Simulation summary

| compound | space group | method | calculated least direct gap [eV] | calculated band gap with spin-orbit coupling [eV] | density [g/cm³] | energy above competing phases [meV/atom] |
|---|---|---|---|---|---|---|
| Ag24OS7Br8 | P-1, no. 2 | r2SCANh | 1.29 | 1.21 | 6.60 | 55 |